First-principles data

| Compound | Symmetry | System | Functional | Result |
|---|---|---|---|---|
| AgAl3 (110) | P4/nmm | 6.1 Å film | optB86b-vdW | work function Φ 4.56 eV |
| Cs2In2As2O | C2/m | - | HSE06 | calculated band gap Eg 1.65 eV |